r2SCAN predicts that monoclinic C3Cu3Mn4Y2 in C2/c, monoclinic has a states at the Fermi level per eV per atom of its element (Y 4d) of 0.51, a states at the Fermi level per eV per atom of its element (Mn 3d) of 0.81, a states at the Fermi level per eV per atom of its element (Cu 3d) of 0.11 and a states at the Fermi level per eV per atom of its element (C 2p) of 0.17.
r2SCAN gives orthorhombic AlPtSc2 in Pmm2, orthorhombic a states at the Fermi level per eV per atom of its element (Sc 3d) of 0.39, a states at the Fermi level per eV per atom of its element (Pt 5d) of 0.20 and a states at the Fermi level per eV per atom of its element (Al 3p) of 0.23.